Simulation summary

Substitutional aluminum next to substitutional tin in diamond (C) (charge 0, spin 1/2, about Cs symmetry, nucleus: C with 4 C at 1.50 to 1.55 Å, 4.33 Å from the atom with the most spin, mean of 2 alike) was studied in HSE06, where its carbon-13 contact hyperfine coupling equals 17.3 MHz, its anisotropic ¹³C HFC A_aniso (A∥ = A_iso + 2A_aniso) equals 1.69 MHz, its integrated spin magnetization in the atom's Voronoi volume equals 0.016 electrons, its l = 0 projected spin population in the atom's PAW sphere equals 0.002 electrons and its l = 1 component of the spin population in the atom's PAW sphere equals 0.007 electrons.
Within HSE06, a beryllium substitutional on silicon in 4H-SiC (space group P63mc, hexagonal) (4H polytype, charge 0, spin 1, on the hexagonal site of Si, about Cs symmetry, nucleus: C with 4 Si at 1.88 to 1.90 Å, 3.01 Å from the atom with the most spin, mean of 2 alike) is found to have a carbon-13 contact hyperfine coupling of 4.72 MHz, an anisotropic ¹³C HFC A_aniso (A∥ = A_iso + 2A_aniso) of 2.61 MHz, an integrated spin magnetization in the atom's Voronoi volume of 0.048 electrons, a l = 0 projected spin population in the atom's PAW sphere of 0.002 electrons and a l = 1 component of the spin population in the atom's PAW sphere of 0.029 electrons.